DFT results

We ran DFT-r2SCAN on an In atom (bonded to 5 O; 3.85 Å from the defect) at an O vacancy holding one H (charge +1; as H on metal; the missing O was bonded to 1 In, 1 Ga and 1 Zn; nearest metals Ga at 1.8 Å, Zn at 2.0 Å, In at 2.5 Å, Zn at 3.3 Å and In at 3.8 Å) in amorphous In-Ga-Zn-O (In:Ga:Zn = 5:1:6) (remark: such values missed their lab check, which had only other elements; a learned potential made the glass) and found that its indium-115 quadrupolar coupling C_Q is 322 MHz and its ηQ is 0.84.